DFT results

CaCu₄P₂ (calcium copper phosphide) [No. 65] was studied in PET-MAD-S 1.6 (machine-learned potential), where its B0 equals 78 GPa.

Within rVV10, C₁₆H₂₂Br₆F₂N₂Sn [No. 2] is found to have a B0 of 13 GPa.

LaScPtFeZn₄ [No. 38] was studied in PET-OMat-S (machine-learned potential), where its B0 equals 69 GPa.

PbZrN₂ (lead zirconium nitride) [No. 166] (with the lattice vectors of CaZrN₂) was studied in PET-OMAD-S (machine-learned potential), where its B0 equals 243 GPa.

Within PET-OMat-S (machine-learned potential), HfNbGaC (hafnium niobium gallium carbide) [No. 187] is found to have a B0 of 152 GPa.

Within EAM (force field), Ti4MoPt3 [P4/mmm] (remark: doubtful: it relaxed to a cell whose proportions differ from the given one's by over 8%) is found to have a B0 of 170 GPa.

Within HSE06, intermetallic Ag₅Cu₃ [No. 107] is found to have a B0 of 99 GPa.

MgCd₅S₆ (magnesium cadmium sulfide) [No. 21] was studied in PET-MAD-S 1.6 (machine-learned potential), where its B0 equals 60 GPa.

Y₂Al₃Si₂ (yttrium aluminum silicide) [No. 12] was studied in r2SCAN, where its B0 equals 91 GPa.

Within PBEsol, intermetallic Co₂Al₃ [No. 139] is found to have a B0 of 160 GPa.

LiTiRhGe (lithium titanium rhodium germanide) [No. 216] (with the lattice vectors of LiHfRhGe) was studied in r2SCAN, where its B0 equals 101 GPa.

Within r2SCAN, MgSb₂O₆ [No. 113] (with the lattice vectors of MgBi₂O₆) is found to have a B0 of 81 GPa.

Cd4BeSTe4 [R3m] was studied in r2SCAN, where its B0 equals 45 GPa.

In₄NP₂As [No. 5] was studied in PET-OMat-S (machine-learned potential), where its B0 equals 64 GPa.

InAsO₄ [No. 20] was studied in r2SCAN, where its B0 equals 19 GPa.

Within MACE-MPA-0 (machine-learned potential), AuCoS₂ (gold cobalt sulfide) [No. 15] is found to have a B0 of 90 GPa.

intermetallic V₃Al [No. 63] was studied in HSE06, where its B0 equals 179 GPa.

Within PET-MAD-S 1.6+D3(BJ) (machine-learned potential), MgHg₂Te₃ (magnesium mercury telluride) [No. 36] is found to have a B0 of 40 GPa.

intermetallic Ru₂Co₈Ni [No. 12] was studied in PET-OMat-S (machine-learned potential), where its B0 equals 164 GPa.

Within HSE06, Pb₄Mg₂Se₅Te [No. 164] is found to have a B0 of 53 GPa.

Within PBEsol, RbYbBr3 [Pm-3m] is found to have a B0 of 25 GPa.

ZnY₂GeN₄ [No. 121] was studied in LDA, where its B0 equals 136 GPa.

Pb₂La₂ZnW₂O₁₂ [No. 148] was studied in CHGNet 0.3.0 (machine-learned potential), where its B0 equals 70 GPa.

Within PET-OMAD-S (machine-learned potential), In₃AlP₃Bi [No. 6] is found to have a B0 of 56 GPa.

Within PET-OMat-S (machine-learned potential), intermetallic Co₃Ni₄ [No. 139] is found to have a B0 of 187 GPa.

intermetallic NbMnFe [No. 74] was studied in PET-OMat-S (machine-learned potential), where its B0 equals 170 GPa.

Within LDA, intermetallic Hf₃VNi₄ [No. 123] (remark: doubtful) is found to have a B0 of 188 GPa.

Within SevenNet-0 (machine-learned potential), intermetallic Ti₃Cu₅Al₂ [No. 123] is found to have a B0 of 120 GPa.

Within PBEsol, Pt₅AgSe (platinum silver selenide) [No. 123] is found to have a B0 of 197 GPa.

AgCuZnSnSe₄ [No. 1] was studied in PET-OMat-S (machine-learned potential), where its B0 equals 51 GPa.

Within MACE-MPA-0 (machine-learned potential), intermetallic Sc₅Pt₄Mg [No. 123] is found to have a B0 of 85 GPa.

Be2Mg5S4Se3 [R3m] was studied in PET-MAD-S 1.6+D3(BJ) (machine-learned potential), where its B0 equals 59 GPa.